Simulation summary

Task: estimate the DD-PBE0 on HSE06 geometries result for a pair made of a substitutional Si impurity at the Hf site and the Cu interstitial in monoclinic hafnia (charge +2, spin 1/2, about C1 symmetry, nucleus: Hf with 7 O at 2.08 to 2.21 Å and 1 Cu at 2.74 Å, 2.74 Å from the atom with the most spin).
Answer: N↑ − N↓ in the atom's Voronoi cell -0.004 electrons